We ran r2SCAN+U shifted to the HSE06 gap on Ca2Fe3LaO8 in Pmc21, #26 and found that its refractive index at 589 nm (along a) is 2.19, its refractive index at 589 nm (along b) is 2.18 and its refractive index at 589 nm (along c) is 2.17.

When Pb(OH)Cl in C2/m is calculated with r2SCAN+rVV10 shifted to the HSE06 gap, the refractive index at 589 nm (nearly perpendicular to the ab plane) is 2.08, the refractive index at 589 nm (along b) is 2.15 and the refractive index at 589 nm (at 3° from a) is 2.25.

We ran r2SCAN+U+rVV10 shifted to the HSE06 gap on Br9Ge2MnRb3 in P-3m1, #164 and found that its refractive index at 589 nm (across c) is 2.43 and its refractive index at 589 nm (along c) is 2.45.

We ran r2SCAN+rVV10 shifted to the HSE06 gap on Br8CeNa2Sr in P2/m, #10 and found that its refractive index at 589 nm (at 35° from a) is 2.09, its refractive index at 589 nm (at 33° from c) is 2.19 and its refractive index at 589 nm (along b) is 2.23.

When magnesium indium selenide (MgIn2Se4) in R-3m, #166 is calculated with r2SCAN+rVV10 shifted to the HSE06 gap, the refractive index at 589 nm (across c) is 2.64 and the refractive index at 589 nm (along c) is 3.04.

We ran r2SCAN shifted to the HSE06 gap on O4PbRbSb in P21/m, #11 and found that its refractive index at 589 nm (perpendicular to the ab plane) is 1.83, its refractive index at 589 nm (along b) is 1.87 and its refractive index at 589 nm (along a) is 1.88.

When chalcopyrite zinc tin nitride in I-42d, #122 is calculated with r2SCAN shifted to the HSE06 gap, the refractive index at 589 nm (across c) is 2.60 and the refractive index at 589 nm (along c) is 2.59.

We ran r2SCAN+rVV10 shifted to the HSE06 gap on Cs2Pu2S6Zr in C2/m, #12 and found that its refractive index at 589 nm (nearly perpendicular to the ab plane) is 2.16, its refractive index at 589 nm (at 23° from a) is 2.55 and its refractive index at 589 nm (at 23° from b) is 2.64.

We ran r2SCAN+rVV10 shifted to the HSE06 gap on C10H14BrN3O2 in Cc and found that its refractive index at 589 nm (at 38° from c) is 1.57, its refractive index at 589 nm (along b) is 1.88 and its refractive index at 589 nm (at 19° from a) is 2.13.

When hexagonal Li2O2 in P63/mmc is calculated with r2SCAN shifted to the HSE06 gap, the refractive index at 589 nm (across c) is 1.54 and the refractive index at 589 nm (along c) is 1.94.

When Cl8H2RbSb in P-1, #2 is calculated with r2SCAN+rVV10 shifted to the HSE06 gap, the refractive index at 589 nm (at 26° from b) is 1.73, the refractive index at 589 nm (at 31° from a) is 1.73 and the refractive index at 589 nm (at 33° from c) is 1.78.

We ran r2SCAN shifted to the HSE06 gap on O8SiSrV2 in P-3, #147 and found that its refractive index at 589 nm (across c) is 2.00 and its refractive index at 589 nm (along c) is 2.05.